Compound	System	Functional	Shortest nonbonded C···Se distance between adsorbate C and surface Se [Å]	Maximum adsorption-induced C–O bond length change [Å]
CO<sub>2</sub> on an isolated monolayer of WSe<sub>2</sub>	molecularly adsorbed at 0.66 per nm²	r2SCAN+rVV10	3.51	0.001